DFT results

LiZn₂ScSe₄ (space group I-42m), 1 GPa
functional: PBEsol0
remark: without LO-TO splitting
highest optical phonon frequency at Γ: 379 cm⁻¹

Ta₇Pt (space group I4/mmm)
functional: HSE
remark: without LO-TO splitting
highest optical phonon frequency at Γ: 194 cm⁻¹

InGaB₃P₅ (space group Cm), using the InGaB₃As₅ cell parameters
functional: LDA
calculated band gap Eg: 0.47 eV

Ti2TaC2 (space group C2/c)
functional: r²SCAN+SOC
E_form: -0.86 eV per atom